{"compound": "single Fe atom adsorbed on monolayer 1T-PtSe2", "method": "r2SCAN+rVV10", "remark": "may depend on the cell and k-mesh", "adatom–Se bond length (shortest) at the lowest-barrier diffusion transition state [angstrom]": 2.32, "hTS of the easiest hop (zero at the clean surface's outermost atom) [angstrom]": 1.44, "QTAIM (Bader) charge at the saddle point of the lowest-barrier hop [e]": 0.63, "absolute Hirshfeld spin moment of the adatom at the saddle point of the easiest hop [μB]": 3.22}
{"compound": "non-crystalline In-Zn oxide of metal composition In:Zn = 2:1", "system": "O atom (bonded to 2 In and 1 Zn; 2.72 Å from the defect) at interstitial H (charge -1; as H on metal; nearest metals In at 1.8 Å, In at 2.0 Å, Zn at 2.9 Å, Zn at 3.1 Å and In at 3.4 Å)", "method": "HSE06 on r2SCAN geometries", "remark": "such values missed their lab check; a learned potential made the glass; usually not the lowest form at this charge", "¹⁷O C_Q [MHz]": 6.45}
{"compound": "vapor-phase ligand metathesis of SnCl2 with Al(C2H5)3 giving Sn(C2H5)Cl and Al(C2H5)2Cl", "method": "r2SCAN-D4//ωB97X-D3(BJ)", "remark": "not checked against measurements", "TS enthalpy at 298 K relative to separated reactants (singlet pathway, step 2 of 2) [kJ/mol]": -70.0}
{"compound": "non-crystalline Ga-Zn oxide of metal composition Ga:Zn = 1:2", "system": "O atom (bonded to 1 Ga and 2 Zn; 3.92 Å from the defect) at interstitial H (charge -1; as a hydroxyl; nearest metals Zn at 2.2 Å, Zn at 2.4 Å, Zn at 2.5 Å, Zn at 2.6 Å and Zn at 2.7 Å)", "method": "r2SCAN", "remark": "not checked against measurements; a learned potential made the glass; metals trap two of the electrons, and in HSE06 such forms are almost never as stable as charge +1; includes a lasting rearrangement of the glass; without the cell's charged background, about 0.2 eV higher per unit of positive charge; with the core hole its sign may differ", "initial-state oxygen 1s core-electron binding energy minus its mean value in the film without defects [eV]": -0.13, "initial-state chemical shift of the O 1s XPS binding energy from the same atom's defect-free value [eV]": -0.04}